{"formula": "Pt3Ag2(0001) surface", "sg": "R-3m", "case": "film thickness 11.7 Å", "xc": "rev-vdW-DF2", "remark": "doubtful: it includes the strain energy of another functional's geometry", "γ_surf [J/m²]": 1.50}
{"formula": "In3Al2PSb4(11-20) surface", "sg": "R3m", "case": "film thickness 4.4 Å", "xc": "PBEsol", "CBM depth below vacuum [eV]": 3.72}
{"formula": "Ti3Ru4Zn(11-20) surface", "sg": "R-3m", "case": "film thickness 8.6 Å", "xc": "r2SCAN", "mean nearest-neighbour (NN) spacing [Å]": 2.545, "z_max − z_min of the slab's atomic positions [Å]": 6.679, "minimum atomic pair distance r_min [Å]": 2.477}
{"formula": "Ge5S2Se2Te(010) surface", "sg": "Cm", "case": "film thickness 3.9 Å", "xc": "SG4", "ionisation energy [eV]": 4.74}
{"formula": "Sc5Sb4Se", "sg": "I4/m", "xc": "HSE06", "electronic density of states near the Fermi level (within about 0.4 eV) [states/eV per atom]": 0.253}
{"formula": "BaSbAs2", "sg": "C2/m", "xc": "vdW-DF3-opt2", "atomic volume [A^3/atom]": 29.6}
{"formula": "YAg2In", "case": "film with its surfaces parallel to the (110) planes, ca. 10 Å thick, outermost silver exchanged for gold", "xc": "PBEsol", "electronic density of states near the Fermi level (within about 0.2 eV) [states/eV per atom]": 0.492}
{"formula": "B2 NiMn", "sg": "Pm-3m", "case": "Ge substituting for Mn (Ge_Mn), site fraction 1/16", "xc": "r2SCAN+rVV10", "remark": "doubtful: it includes the strain energy of another functional's geometry", "substitution energy [eV]": 0.31}
{"formula": "MgZn3SSe3(010) surface", "sg": "Cm", "case": "film thickness 10.0 Å", "xc": "PBEsol", "CBM depth below vacuum [eV]": 3.70}
{"formula": "InGa6As7", "sg": "R3m", "case": "neutral vacancy on the As sublattice (V_As) (site 6 of 7), pure-element reservoirs, 42-atom supercell", "xc": "LDA", "remark": "doubtful: it includes the strain energy of another functional's geometry", "formation energy E_f [eV]": 3.24}
{"formula": "Co3CuNi", "sg": "Cm", "xc": "HSE06", "remark": "doubtful: the cell isn't fully relaxed", "atomic volume [A^3/atom]": 12.0}
{"formula": "kesterite Cu2ZnGeS4", "case": "Cd substituting for Ge (Cd_Ge), site fraction 1/4", "xc": "r2SCANh", "remark": "doubtful", "total magnetization of the cell [μB]": 0.250, "largest local magnetic moment (spin contribution) [μB]": 0.062}
{"formula": "Ti3VC2N2(010) surface", "sg": "C2/m", "case": "film thickness 7.5 Å", "xc": "r2SCAN", "computed Eg [eV]": 0.00}
{"formula": "Zn2AlNO2(100) surface", "sg": "Cmc21", "case": "film thickness 14.2 Å", "xc": "N12-SX", "ionisation energy [eV]": 6.28}
{"formula": "mitrofanovite Pt3Te4", "case": "Pd substituting for Pt (Pd_Pt) (next to 6 Te), 8.33% Pd-doped", "xc": "r2SCAN+D3(BJ)", "electronic density of states near the Fermi level (within about 0.4 eV) [states/eV per atom]": 0.323}
{"formula": "Cu3NiTe4", "sg": "P-43m", "xc": "PBEsol", "cell length a [Å]": 5.634}
{"formula": "VSn2", "sg": "I4/mcm", "xc": "HSE12s", "computed Eg [eV]": 0.00}
{"formula": "Cr2CoB2(101) surface", "sg": "P4/mbm", "case": "film thickness 7.8 Å", "xc": "HSE06", "electron work function [eV]": 4.04}
{"formula": "MnFe3Co", "sg": "Imm2", "xc": "LDA", "remark": "doubtful", "electronic density of states near the Fermi level (within about 0.2 eV) [states/eV per atom]": 1.463, "DOS spin polarization near EF [%]": -10.10, "largest local magnetic moment (spin contribution) [μB]": 1.044}
{"formula": "Y5SiSe5", "sg": "P-1", "case": "neutral vacancy on the Y sublattice (V_Y) (site 3 of 3), 33 atoms per supercell", "xc": "r2SCAN+rVV10", "remark": "doubtful: the average over energy may be far from the value at the Fermi level itself, and can even change the other way", "electronic density of states near the Fermi level (within about 0.4 eV) [states/eV per atom]": 0.112}
{"formula": "USbTe", "sg": "P4/nmm", "case": "Hf substituting for U (Hf_U), site fraction 1/8", "xc": "r2SCAN", "electronic density of states near the Fermi level (within about 0.4 eV) [states/eV per atom]": 0.781, "DOS spin polarization near EF [%]": 75.34, "total magnetization of the cell [μB]": 19.29, "largest local magnetic moment (spin contribution) [μB]": 2.671}
{"formula": "Zr3Ti3N", "sg": "P1", "xc": "PET-OMat-S (machine-learned potential)", "vt (polycrystal) [km/s]": 2.753, "Debye temperature ΘD from the average sound velocity [K]": 350.3}
{"formula": "Rh4Co6NiRu", "sg": "P-1", "xc": "r2SCAN", "net magnetic moment μ [μB per atom]": 1.35}
{"formula": "TlHClBr(010) surface", "sg": "Cm", "case": "film thickness 12.5 Å", "xc": "optB88-vdW", "CBM depth below vacuum [eV]": 2.49}